compound; system; method; remark; binding energy to the wall (positive if they attract) [eV]; size of its energy difference between the two domains [eV]
Ti in place of Hf at the 180° domain wall on (010) in polar orthorhombic (Pca21) HfO2; with the tetragonal pattern reversed and the polar layers in register, which is locally Pbca, charge 0, defect at (0, 0, 0) of the non-polar parent's cell, one defect per 53 Å² of wall; r2SCAN+rVV10; not checked against measurements; -0.002; 0.000